First-principles data

Task: estimate the r2SCAN+rVV10, harmonic result for RuW7S16 in Cm (remark: relaxed again to a volume 8% larger than its try's).
Answer: lowest Γ-point optical phonon frequency (r2SCAN, negative if imaginary) 24 1/cm, r2SCAN wavenumber of the highest optical mode at Γ excluding the non-analytical term 439 1/cm, min. cell-doubling phonon freq. (r2SCAN, imaginary as negative) 16 1/cm, r²SCAN minimum phonon frequency (negative if imaginary, otherwise set to 0) 0 1/cm, maximum phonon wavenumber at the r2SCAN level 439 1/cm and mean vibrational frequency from the r²SCAN functional 278 1/cm

Q: What does r2SCAN give for the (110) face of cassiterite (tin dioxide)?
A: The surface energy σ is 1.35 J/m².

Q: What does r2SCAN give for Sr2PaF11 in Ibam, #72?
A: The crystallographic density Dx is 3.83 g/cm³, the ΔE vs. competing phases is 68 meV/atom and the cohesive energy is 4.91 eV per atom.

Q: What does HSE06 with spin-orbit coupling where it matters, at 300 K give for chalcopyrite MgSnAs2 in I-42d, #122?
A: The HSE06 density-of-states hole mass mdh is 0.48 mₑ.